DFT results

Task: estimate the r2SCAN result for MgZr2Cu (space group P4mm).
Answer: stiffness matrix element C11 134 GPa, stiffness matrix element C12 37.4 GPa, stiffness matrix element C13 56.6 GPa, stiffness matrix element C33 124 GPa, stiffness matrix element C44 54.8 GPa and stiffness matrix element C66 32.2 GPa

Task: estimate the r2SCAN result for Al4NbZr (space group #216).
Answer: real part of the dielectric function at 633 nm 6.8 and imaginary permittivity ε″ at 633 nm 26